Simulation summary

When a free-standing (110) film of 6 cation layers cut from rutile (P42/mnm) GeO2 (2×1 cell, bare, doped with 1 Hf for Ge per 36 Å² cell, dopants in the outermost cation layer) is calculated with LDA on r2SCAN+rVV10 geometries (remark: the same calculation in r2SCAN+rVV10 missed its lab check), the segregation energy from the film's middle (negative if favorable) is -0.243 eV per Hf.